First-principles data

When monoclinic Cu₂HfO₄ in P2₁/c, #14 is calculated with r²SCAN, the site magnetic moment (max.) is 0.59 Bohr magnetons, the spontaneous magnetization is 0.00 T and the energy change from FM to the most stable non-FM ordering is -76 meV per magnetic atom.